Compound, Space group, Method, Result
hexagonal CaSc4Si3O13, P63, HSE06, calculated band gap 5.86 eV
rhombohedral HfZr3N4, R-3m, r²SCAN, "spin polarisation of the current, negative for the minority spin 0.00 %; lowest plasma frequency of any direction 7.53 eV; highest plasma frequency of any direction 8.09 eV; resistivity times mean free path 7.8 10⁻¹⁶ Ω m²; resistivity times mean free path, along the best axis 7.5 10⁻¹⁶ Ω m²; resistivity times mean free path, along the worst axis 8.5 10⁻¹⁶ Ω m²"
orthorhombic CoHf6N4, Cmcm, r²SCAN, bulk modulus 221 GPa
LiCaAlN2, P21/c, r2SCANh, calculated band gap 3.99 eV